When the aqueous cleavage of the Si-N bond of Si(NH2)2F-NHSiH3 (a cluster model of silicon nitride) by HF2⁻ (6 further explicit waters, etchant at 1 mol/L, associative path) is calculated with LC-ωPBE-D3(BJ)/SMD//B3LYP-D4 (remark: this method missed its lab check), the Gibbs energy of the reactant complex relative to the separated reactants (25 °C) is 23.4 kJ/mol, the Gibbs energy of the first transition state relative to the separated reactants (Si-F forms, 25 °C) is 35.9 kJ/mol, the Gibbs energy of the first intermediate relative to the separated reactants (adduct, 25 °C) is -28.4 kJ/mol, the Gibbs energy of the second intermediate relative to the separated reactants (adduct, 25 °C) is 15.3 kJ/mol, the Gibbs energy of the third transition state relative to the separated reactants (H transfer, 25 °C) is 21.5 kJ/mol and the Gibbs energy of the third intermediate relative to the separated reactants (adduct, 25 °C) is -0.5 kJ/mol.
We ran LAK ΔSCF on r2SCAN geometries on an In atom (with a share of the trapped electrons; neighbours O at 2.20, 2.26, 2.30 and 2.33 Å; nearest metal Zn at 2.67 Å; 1.78 Å from the defect) at an O vacancy holding one H (charge -1; as H on metal; the missing O was bonded to 1 In, 1 Ga and 1 Zn; nearest metals In at 1.8 Å, Zn at 1.9 Å, Ga at 2.1 Å, In at 2.7 Å and In at 3.5 Å) in amorphous InGaZnO4 (remark: not checked against measurements; a learned potential made the glass; it may ionize in a larger cell; metals trap two of the electrons, and in HSE06 such forms are almost never as stable as charge +1; without the cell's charged background, about 0.2 eV higher per unit of positive charge) and found that its core-level In 3d binding-energy shift (relative to its element's mean in the defect-free film) is -0.29 eV.